bare (110) face of molybdenum, reaction Ru(tmm)(CO)3 → C7H5O3Ru* + H* (by C-H scission; Ru(tmm)(CO)3 = tricarbonyl(trimethylenemethane)ruthenium), at a gas pressure of 10 Pa, in a 1.12 nm² simulation cell by transition-state theory on r2SCAN+rVV10 (remark: this method missed its lab check on sticking probabilities; assumes that the H is carried off; the adsorbed molecule has a nearly broken bond; with estimated vibrations) → common logarithm of the net per-site reaction rate in s⁻¹ at 150 °C, competition from other reactions ignored 4.2, common logarithm of the net per-site reaction rate in s⁻¹ at 250 °C, competition from other reactions ignored 4.2, common logarithm of the net per-site reaction rate in s⁻¹ at 350 °C, competition from other reactions ignored 4.1, common logarithm of the net per-site reaction rate in s⁻¹ at 450 °C, competition from other reactions ignored 4.1
gas-phase dissociation SiMeBr → SiMe + Br by CCSD(T)//ωB97X-D3(BJ) (remark: not checked against measurements) → energy required to break the bond at T = 0 K 3.80 eV
Si2N2O glass, reaction Si-N + HBr → Si-Br + H-N of one molecule with one Si-N bond, lowest value found among bonds of this type by r2SCAN+rVV10 (remark: barely checked against measurements; a learned potential made the glass; probably about 0.2 eV too low, to judge by coupled cluster on molecules; the molecule may have easier ways to react; the attacked bond doesn't fully break) → transition-state energy relative to the gas-phase molecule and pristine glass 0.63 eV
amorphous SiN:H containing 20 at.% hydrogen (modeled as Si44N62H26), one He atom, diffusion bottleneck in one simulation cell, ring of 9 Si + 9 N, center 1.5 Å from the nearest unperturbed host atom, closest contact d(He–H) = 1.73 Å by transition-state theory on r2SCAN+rVV10 (remark: not checked against measurements; the glass is a bond-switching model; uncertain by an order of magnitude or more; a real film may be far more permeable) → decimal logarithm of the permeability P (mol m⁻¹ s⁻¹ Pa⁻¹) of that simulation cell in the dilute-gas limit at 25 °C -21.6, decimal logarithm of the permeability P (mol m⁻¹ s⁻¹ Pa⁻¹) of that simulation cell in the dilute-gas limit at 200 °C -18.5, decimal logarithm of the permeability P (mol m⁻¹ s⁻¹ Pa⁻¹) of that simulation cell in the dilute-gas limit at 400 °C -17.0
4H-silicon carbide, point defect Ti_i, 4H polytype, charge +2, spin 1, about C3v symmetry, nucleus: Si with 4 C at 1.84 to 1.97 Å and 1 Ti at 2.52 Å, 2.52 Å from the atom with the most spin, mean of 3 alike by r2SCAN on HSE06 geometries → net spin within the atom's Voronoi cell 0.026 electrons
OH-terminated wz-CoO(0001), 5.7 bridge-bonded OH per nm², a model for cobalt's native oxide, tetrakis(dimethylamido)hafnium adsorbed on a full inhibitor layer of butanethiol (bound by BuSH + OH* → C4H9S* + H2O; 5.7 per nm²), less one molecule per cell,, at a gas pressure of 10 Pa, in a 1.40 nm² simulation cell by transition-state theory on rev-vdW-DF2//r2SCAN+rVV10 (remark: not checked against measurements; this method nearly closes the oxide's gap; with estimated vibrations) → log10 of the equilibrium fractional coverage of the molecular (non-dissociated) precursor state at 250 °C, ignoring its reactions -11.6
[AlMe2(OiPr)]2 adsorbed on α-cristobalite SiO2(101) with 4.9 single silanols per nm², undissociated, 0.61 molecules/nm² by r2SCAN+rVV10 → surface deformation energy 0.20 eV, deformation energy of the adsorbate 0.12 eV, ΔE_int of the deformed adsorbate and slab -1.26 eV, ΔEc,nl on adsorption (nonlocal dispersion term) -0.57 eV
AlN (10-10) surface, otherwise clean, reaction NH2* → NH* + H* (decomposition of an adsorbed fragment; the group's H moves to a surface N atom that is three or more bonds from its site, and its N atom bonds to a surface Al atom that is two bonds from its site) at two bonded surface atoms (Al-NH2 and N-H), in-plane supercell area 1.23 nm² by r2SCAN+rVV10 (remark: the initial surface has a lower form) → zero-point energy correction to the reaction energy 0.00 eV
amorphous Al2O3 surface bearing 7.2 OH groups per nm², reaction O-H* + MoO2Br2 → O-MoO2Br* + HBr at a full inhibitor layer of (dimethylamino)trimethylsilane (bound by SiMe3(NMe2) + H* → SiC3H9* + C2H7N; 2.7 per nm²), less one molecule per cell,, at a gas pressure of 10 Pa, in a 1.11 nm² simulation cell by transition-state theory on optB88-vdW//r2SCAN+rVV10 (remark: not checked against measurements; one patch of a glass that a learned potential made; the slab has a lower form; with estimated vibrations) → Arrhenius Ea of the reaction from the adsorbed state at 400 °C 0.63 eV, log10 of the first-order rate constant for reaction of the adsorbed species, in s⁻¹, at 400 °C 8.5, log10 of the backward rate constant (s⁻¹) at 400 °C 12.0, Arrhenius-form activation energy for release of the gaseous product from the surface at 400 °C 0.37 eV, log10[k_des(product) (s⁻¹)] at 400 °C 12.0, log10 of the reactive uptake coefficient at 400 °C 0.0
CH3C(CH)OH* → CH2C(CH)OH* + H* on Rh(111) by harmonic transition-state theory on rev-vdW-DF2 (remark: this method missed its lab check on barriers) → base-10 logarithm of the forward reaction rate constant in s⁻¹ at 200 °C 8.2, base-10 logarithm of the forward reaction rate constant in s⁻¹ at 300 °C 9.0, base-10 logarithm of the forward reaction rate constant in s⁻¹ at 400 °C 9.6, log10(k_rev/s⁻¹) at 300 °C, per site at unit coverages 6.5
InGaZnO4 (IGZO) (P2/m), Va_Ga-Hf_In complex, Ga and Zn ordered in rows, charge -1, spin 1/2, on the In site with 6 O at a mean 2.19 Å, about C1 symmetry, nucleus: O with 2 Ga at 1.89 to 1.91 Å and 1 Zn at 2.00 Å, 2.59 Å from the atom with the most spin by hybrid DFT (HSE06) → local p-channel spin population (PAW-sphere projection) 0.032 electrons
aqueous cleavage of the Hf-O bond of Hf(OH)3-OAl(OH)2(H2O) (a cluster model of doped or mixed HfO2) by water, hydrolysis pathway, in pure water, 3 extra water molecules treated explicitly by PBE0-D3(BJ)/SMD//B3LYP-D4 (remark: this method missed its lab check; the metal has fewer neighbors than in many solids, so may react far more easily than its film; the metal may hold too few waters; ωB97M-V's barriers on metals are below measured ones; forms with a further bridge, which can be much lower, were left out) → free energy of activation ΔG_act (25 °C, max. rise from reactants or any prior minimum) 54.3 kJ/mol, common logarithm of the transition-state theory (TST) rate per bond per second in pure water at 25 °C 3.3
β-Si3N4 (P63/m), interstitial H, charge -1, atom: Si with 1 H at 1.59 Å and 4 N at 1.74 to 1.85 Å, 1.6 Å from the defect by PBEsol ΔSCF on r2SCAN geometries (remark: such values missed their lab check; the frozen core may make Si's shifts 10 to 20% too large) → binding-energy shift of the Si 2p photoemission peak from its position in the defect-free material -1.04 eV
1,2,4-triazole adsorbed on bare θ-TaN(0001), ending in Ta, undissociated, 1.12 molecules/nm² by r2SCAN+rVV10 (remark: this method missed its lab check; the surface is metastable, as it has a lower form) → E_ads (negative for stable adsorption) -3.43 eV
Hf(BH4)4(s), hypothetical molecular crystal built by substitution in the Zr analogue's structure, P-43m, 1 f.u. in the primitive cell by rev-vdW-DF2 (remark: this method missed its lab check on differences between like compounds; melting and decomposition are ignored; the crystal has an imaginary mode; this functional's sublimation energies depend on the pseudopotentials) → log₁₀(P_sat/Pa) at -25 °C 0.2, log₁₀(P_sat/Pa) at 25 °C 2.3, log₁₀(P_sat/Pa) at 75 °C 3.9, T_sub at a vapor pressure of 1 Torr 292 K
a-InZnO (In:Zn = 1:3), Zn atom (neighbours O at 1.98, 1.98 and 2.06 Å; H at 1.64 Å; nearest metal Zn at 2.88 Å; 1.64 Å from the defect) at an O vacancy holding two H (charge 0; as two H on metals; the missing O was bonded to 1 In and 3 Zn; nearest metals Zn at 2.1 Å, Zn at 2.1 Å, Zn at 2.3 Å, In at 2.3 Å and Zn at 3.2 Å) by HSE06 on r2SCAN geometries (remark: such values missed their lab check; a learned potential made the glass) → C_Q(⁶⁷Zn) 20.0 MHz, electric field gradient asymmetry parameter 0.60
polar orthorhombic (Pca21) HfO2 with Mg on 3.12% of the cation sites and compensating vacancies on 1.56% of the O sites, (001)-oriented film at -2% epitaxial strain, biaxial, one Hf31MgO63 special quasirandom structure, uniform switching in which polar layers become spacers and vice versa by r2SCAN+rVV10 (remark: not checked against measurements) → activation barrier for ferroelectric switching 83.7 meV per formula unit, energy of the switched state relative to the initial state, with the dopant sites unchanged 24.6 meV per formula unit, spontaneous polarization Ps (half the switched charge along c) 57.0 μC/cm2
Si0.5Ge0.5(100) 2×1 with a single F bonded to each dimer atom, etch step H(g) → H (on the site's own Si), with the surface's Ge-Si parted (the first reaction of H• near the Si-Ge dimer bond of (*Ge)2(*GeF)SiF), initial first coordination shell of one Si: F at 1.59 Å and Ge at 2.38, 2.39, 2.46 Å, in-plane cell area 1.22 nm² by RPBE//r2SCAN+rVV10 (remark: not checked against measurements; its electronic state is in doubt; one random arrangement of the alloy) → reaction energy with the separated reactants as the zero of energy -1.26 eV
adsorbate-free Ru (0001) facet, C atom (bonded to H, O and C, and to 2 Ru of the surface) of intact adsorbed butanal, adsorbed at a surface density of 0.99 × 10¹⁴ per cm² by PBEsol ΔSCF on r2SCAN+rVV10 geometries (remark: not checked against measurements) → core-level C 1s binding-energy shift (relative to C bonded to H, O and C in gaseous butanal, after adding the adsorbate-free surface's work function) -2.73 eV
amorphous Ga-Zn oxide (Ga:Zn = 1:5), O atom (bonded to 1 Ga and 3 Zn; 3.78 Å from the defect) at interstitial H (charge +1; as a hydroxyl; nearest metals Zn at 2.3 Å, Zn at 2.4 Å, Zn at 2.5 Å, Zn at 2.7 Å and Zn at 3.0 Å) by DFT (r2SCAN) (remark: such values missed their lab check; a learned potential made the glass) → nuclear quadrupole coupling constant C_Q of ¹⁷O -1.30 MHz, electric field gradient asymmetry parameter 0.22
SiF4(ads) → SiF3(ads) + F(ads) on CoSi(100) with mixed Co/Si termination by optB88-vdW//rev-vdW-DF2 (remark: not checked against measurements) → ΔEr (each adsorbed species calculated separately) -0.64 eV
amorphous In-Ga-Zn-O (In:Ga:Zn = 1:3:6), Zn atom (bonded to 5 O; 3.31 Å from the defect) at an O vacancy (charge 0; the missing O was bonded to 1 In, 1 Ga and 1 Zn; nearest metals Ga at 1.7 Å, In at 1.8 Å, Zn at 2.5 Å, Zn at 3.3 Å and Zn at 3.5 Å) by DFT (r2SCAN) (remark: such values missed their lab check; a learned potential made the glass; the sign means little, as η is near 1) → C_Q(⁶⁷Zn) 21.8 MHz, electric field gradient asymmetry parameter 0.91
amorphous HfO2 surface bearing 6.7 OH groups per nm², reaction O-H* + Hf(MeCp)2Me2 → O-Hf(MeCp)2Me* + CH4 (Hf(MeCp)2Me2 = dimethylbis(methylcyclopentadienyl)hafnium) at a full inhibitor layer of aniline (bound by aniline + OH* → C6H6N* + H2O; 4.2 per nm²), less one molecule per cell,, in-plane cell area 1.19 nm² by r2SCAN+rVV10 (remark: a surface atom is drawn up, over an unknown barrier; an unconfirmed saddle; one patch of a glass that a learned potential made) → reacting H–C bond distance at the saddle point 1.49 Å, reacting Hf–O bond distance at the saddle point 2.30 Å, reacting O–H bond distance at the saddle point 1.10 Å, reacting Hf–C bond distance at the saddle point 2.49 Å
reactant adduct in the vapor-phase ligand-exchange step Nb(CH3)3Cl2 + AlH3 → NbH(CH3)2Cl2 + AlH2(CH3), S = 0 by ωB97X-D3(BJ) → S − ΣS(free reactants) at 298 K, 1 bar -158.9 J/(mol K), r_Nb–Al (extra reactant–reactant bond) 3.10 Å, Mayer bond order of the additional Nb–Al bond between the two reactants 0.24, r_Cl–Al (extra reactant–reactant bond) 2.22 Å, Mayer bond order of the additional Cl–Al bond between the two reactants 0.70, Hirshfeld partial charge summed over the first reactant's atoms 0.10 e
otherwise bare Si(001)-(2×1), reaction CH3* + H* → CH4(g) (recombinative desorption) at facing atoms of two dimer rows (Si-CH3 and Si-H), in-plane supercell area 2.36 nm² by transition-state theory on r2SCAN+rVV10 (remark: this method missed its lab check on barriers; a bare dimer is flat rather than buckled in some state; a state with two lone dangling bonds may have a lower, spin-polarized form) → log10 of the rate constant in s⁻¹ at 400 °C -7.6, log10 of the rate constant in s⁻¹ at 600 °C -2.8, log10 of the rate constant in s⁻¹ at 800 °C 0.2, log10 of the rate constant in s⁻¹ at 1000 °C 2.3
gas-phase dissociation Ru(Me-amd)2(CO)⁻ (rearranged) → Ru(Me-amd)2⁻ + CO, Me-amd: N,N'-dimethylacetamidinato by ωB97M-V//ωB97X-D3(BJ) (remark: not checked against measurements; far from the other functionals; the double hybrid and the other functionals disagree) → 0 K dissociation energy 2.12 eV
a-InGaO (In:Ga = 1:2), Ga atom (bonded to 5 O at 1.88 to 1.98 Å), pristine, quenched model 2 by HSE06 on r2SCAN geometries (remark: such values missed their lab check; a learned potential made the glass) → ⁷¹Ga quadrupolar coupling constant C_Q -19.6 MHz
gas-phase ion-pair formation e⁻ + GeMe3Cl → GeMe3⁺ + Cl⁻ + e⁻ by PBE0-D3(BJ)//ωB97X-D3(BJ) (remark: not checked against measurements) → 0 K thermochemical limit for the reaction 7.19 eV
gaseous Ru(MeCp)⁻, triplet, anion of: (methylcyclopentadienyl)ruthenium by B2GP-PLYP-D3(BJ)//ωB97X-D3(BJ) (remark: the singlet is spin-contaminated, so the true gap is probably about twice this; a ground state's spin is unsure) → S–T gap E_singlet − E_triplet (without ZPVE) 0.25 eV
the gas-phase ion-pair formation e⁻ + ZrBr4 → ZrBr3⁺ + Br⁻ + e⁻ by CCSD(T)//ωB97X-D3(BJ) (remark: not checked against measurements) → 0 K thermochemical limit for the reaction 8.63 eV
amorphous TiO2 surface bearing 4.1 OH groups per nm², reaction [C4H12NSi]* + Ru(tmm)(CO)3 → [C4H12NSi]Ru(tmm)(CO)2* + CO (Ru(tmm)(CO)3 = tricarbonyl(trimethylenemethane)ruthenium) at a full inhibitor layer of bis(dimethylamino)dimethylsilane (bound by SiMe2(NMe2)2 + H* → SiC4H12N* + C2H7N; 2.0 per nm²), less one molecule per cell,, in-plane cell area 1.46 nm² by r2SCAN+rVV10 (remark: an unconfirmed saddle; one patch of a glass that a learned potential made) → Bader charge of the reacting N atom at the transition state -1.52 e, Bader charge of the reacting Ru atom at the transition state 0.83 e, Bader charge of the reacting C atom at the transition state 1.17 e
SiI3N(CH3)2 adsorbed on Si-terminated NbSi2(10-12) by r2SCAN+rVV10//rev-vdW-DF2 (remark: the same calculation in rev-vdW-DF2 missed its lab check) → adsorption energy (negative values indicate binding) -1.03 eV, formation energy referenced to gas-phase CH4, NH3, SiH4, HI and H2 -1.56 eV